First-principles data

We ran MACE-MPA-0 (machine-learned potential) on ordered Mg$_{0.5}$Zn$_{0.5}$O in R-3m and found that its energy relative to the P-3m1 order is -2.043 meV/atom.
When HfNbAlC in P-6m2 (ordering with P-6m2 symmetry, 33% of pairs unlike) is calculated with r2SCAN+SOC (remark: doubtful: it includes the strain energy of another functional's geometry), the energy relative to the P-3m1 order is -22.36 meV/atom.
When LiSbTe$_2$ in Pnnm is calculated with MACE-MPA-0 (machine-learned potential), the energy relative to the P-3m1 order is 18.60 meV/atom.
When Mg$_2$ZnO$_3$ in P6$_3$/mmc is calculated with SevenNet-l3i5 (machine-learned potential), the energy relative to the P-3m1 order is -1.608 meV/atom.
When ordered Sc$_{0.5}$Ga$_{0.5}$N in P3m1 is calculated with DFT-PBEsol, the energy relative to the P-3m1 order is 3.521 meV/atom.
When NbTiAlC in P6$_3$mc is calculated with PET-OMAD-S (machine-learned potential), the energy relative to the P-3m1 order is -22.29 meV/atom.
When Ta$_3$CN$_2$ in P6$_3$/mmc is calculated with DFT-PBE (remark: doubtful: it includes the strain energy of another functional's geometry), the energy relative to the P-3m1 order is -16.65 meV/atom.
We ran DFT (LDA) on TiMo$_2$N$_3$ in P6$_3$/mmc (remark: doubtful: it includes the strain energy of another functional's geometry) and found that its energy relative to the P-3m1 order is -3.884 meV/atom.
When Cu$_2$InScO$_4$ in P312 is calculated with hybrid DFT (HSE06) (remark: doubtful: it includes the strain energy of another functional's geometry), the energy relative to the P-3m1 order is 15.36 meV/atom.
When ordered Hf$_{0.5}$Zr$_{0.5}$N in R-3m is calculated with AM05 (remark: doubtful: it includes the strain energy of another functional's geometry), the energy relative to the P-3m1 order is -6.981 meV/atom.
We ran DFT (r2SCAN) on Zr4Al2CN in P312 (remark: doubtful: it includes the strain energy of another functional's geometry) and found that its energy relative to the P-3m1 order is -19.53 meV/atom.
We ran PET-OMat-S (machine-learned potential) on Mo$_3$CrN$_4$ in P-3m1 (ordering with P3m1 symmetry, 12% of pairs unlike) and found that its energy relative to the P-3m1 order is 0.004 meV/atom.
When ordered CuIn$_{0.5}$Al$_{0.5}$O$_2$ in P312 is calculated with revPBE+D3 (remark: doubtful: it includes the strain energy of another functional's geometry), the energy relative to the P-3m1 order is -65.02 meV/atom.